At the r2SCAN+rVV10 level, Br substituting for Cl in CrFCl2 (Immm) (1 in 16) shows a lattice constant a of 3.368 Å, a lattice constant b of 3.811 Å, a lattice constant c of 11.80 Å, a mean distance from the doped site to its 2 nearest neighbours of 2.476 Å and a change in volume per atom of 1.243 %.